{"compound": "wurtzite GaN", "space_group": "P63mc", "system": "Al on Ga's site next to interstitial N, charge +1, spin 1, about Cs symmetry, nucleus: Ga with 4 N at 1.90 to 1.98 Å, 2.68 Å from the atom with the most spin", "method": "HSE06", "⁶⁹Ga quadrupole coupling constant [MHz]": 47.4, "quadrupole asymmetry parameter": 0.25, "Voronoi spin population of the atom [electrons]": 0.031, "atomic s spin population ρs (PAW sphere) [electrons]": 0.005, "atomic p spin population ρp (PAW sphere) [electrons]": 0.025, "integrated d spin density inside the atomic PAW sphere [electrons]": 0.012}
{"compound": "monoclinic gallium sesquioxide", "system": "zinc incorporated on the gallium sublattice, charge +1, spin 1, on the Ga site with 4 O at a mean 1.84 Å, about Cs symmetry, nucleus: Ga with 6 O at 1.92 to 2.06 Å, 2.04 Å from the atom with the most spin, mean of 2 alike", "method": "r2SCAN on HSE06 geometries", "remark": "the sign means little, as η is near 1", "⁶⁹Ga quadrupole coupling constant [MHz]": 10.8}